Calculated properties

## IrSi in Pnma, no. 62, Cl(i) diffusion
r²SCAN+rVV10 on rescaled r²SCAN geometries results
remark: not checked against measurements; the small cell strains the interstitial, raising its energy; the small cell strains the saddle, raising its energy
diffusion barrier along [010] without ZPE correction: 1.09 eV
E_m along [010] (incl. r2SCAN ZPE): 1.06 eV